We ran PBE+D3 on rhombohedral HgPbO3 (R32) (at the lattice parameters of HgGeO3) and found that its computed energy gap is 0.00 eV.